Computed values

When silica (SiO2) (space group P6_222) (uniaxial strain ε = +0.5% along [1-100]) is calculated with DFT-r2SCAN, the energy relative to the unstrained cell is 0.102 meV/atom and the uniaxial stress, positive in tension is 0.660 GPa.
When NbSSe (space group P-6m2) (uniaxial strain ε = +1.5% along [0001]) is calculated with DFT (LDA), the energy relative to the unstrained cell is 0.936 meV/atom and the uniaxial stress, positive in tension is 0.915 GPa.
When In3P2As (space group P3m1) (-1.5% biaxial strain in the (0001) plane) is calculated with SCAN, the energy relative to the unstrained cell is 6.333 meV/atom and the mean in-plane stress, positive in tension is -2.215 GPa.
When ordered In0.5Al0.5N (space group Cm) ((001)-plane biaxial strain: +1.6%, cell clamped out of plane) is calculated with DFT-PBEsol, the energy relative to the unstrained cell is 7.366 meV/atom and the mean in-plane stress, positive in tension is 5.562 GPa.
When ordered Sn1.5Ge0.5C (space group I-4m2) (uniaxial strain ε = +1.5% along [110]) is calculated with DFT-PBE, the energy relative to the unstrained cell is 1.238 meV/atom and the uniaxial stress, positive in tension is 1.502 GPa.
We ran GFN1-xTB (tight binding) on ordered Sn0.2Si0.3Ge0.5 (space group R3m) (uniaxial strain ε = +1.5% along [0001]) and found that its energy relative to the unstrained cell is 1.827 meV/atom and its uniaxial stress, positive in tension is 1.517 GPa.
When an isolated sheet of ordered W0.5Mo0.5S2 (in-plane uniaxial ε = +1.5%, ⊥ shortest lattice translation) is calculated with Stillinger-Weber (force field), the energy relative to the unstrained cell is 2.134 meV/atom and the uniaxial stress, positive in tension is 1.607 N/m.
When SnGeSi (space group Cm) (-0.8% biaxial strain in the (001) plane) is calculated with GFN1-xTB (tight binding), the energy relative to the unstrained cell is 1.069 meV/atom and the mean in-plane stress, positive in tension is -0.822 GPa.
We ran PET-OMAD-S (machine-learned potential) on Na5AuO2S (space group P4/mmm) ((001) biaxial strain, ε = -0.8%) and found that its energy relative to the unstrained cell is 0.571 meV/atom and its mean in-plane stress, positive in tension is -0.599 GPa.
When ε-iron (strained +2.25% in shear between [1-100] and [11-20]) is calculated with PET-OMat-S (machine-learned potential), the energy relative to the unstrained cell is 2.254 meV/atom and the shear stress is 3.123 GPa.
When an isolated sheet of germanium selenide (GeSe) (+4.8% uniaxial strain along the shortest lattice vector) is calculated with optB86b-vdW, the energy relative to the unstrained cell is 10.38 meV/atom and the uniaxial stress, positive in tension is 1.703 N/m.
We ran MACE-MPA-0 (machine-learned potential) on BaSrHf2O6 (space group Imm2) (strained +3.38% in shear between [100] and [010]) and found that its energy relative to the unstrained cell is 4.554 meV/atom and its shear stress is 2.995 GPa.